[r2SCAN+rVV10] hydroxylated bixbyite In2O3(111), with 3.4 bridging OH per nm², surface O atom (bonded to 3 In, and to In of the adsorbate; 0.4 Å below the adsorbate-free surface's top heavy atom) beside the adsorbed product of the step O-H* + InMe3 → O-InMe2* + CH4, coverage 0.56 per nm² (remark: the product may have lower forms): minimum O–In bond length = 2.15 angstrom, length of the longest oxygen–indium bond = 2.30 angstrom, O–In bond length to the adsorbate = 2.15 angstrom